DFT results

Formula; Symmetry; System; Functional; Remark; Result
TiNbAlC; P63mc, #186; -; r2SCAN meta-GGA; -; "modulus of elasticity in shear 125 GPa; modulus of elasticity 301 GPa"
TiNb2C3; P-3m1, #164; spin-orbit: if heavy; r2SCAN meta-GGA; -; "electrical resistivity due to phonon scattering at 300 K in the direction of highest conductivity (r²SCAN plus any spin-orbit coupling correction) 21.16 μΩ-cm; ρ_max/ρ_min over directions (r2SCAN, SOC-corrected where applicable) 1.07; r2SCAN Ziman electron-phonon resistivity at 77 K, SOC-corrected where applicable 2.06 μΩ-cm; r2SCAN phonon-limited temperature coefficient of resistivity α at 300 K with any correction for spin-orbit coupling 0.437 % per K; r2SCAN Drude scattering time τ of electrons at 300 K, including any SOC correction 5.8 fs; ωp (r2SCAN + SOC correction, if any) 6.20 eV"
Ti8C3N4; C2/m; -; r²SCAN+rVV10; -; V/N 10.3 A^3/atom
Cr3Si-type Nb3Al; -; -; r²SCAN, for the best-conducting or the mean polarisation; above a zero of ε1 at 1.69 eV that is too damped to count; lowest plasmon energy (best-conducting or mean polarization) 19.22 eV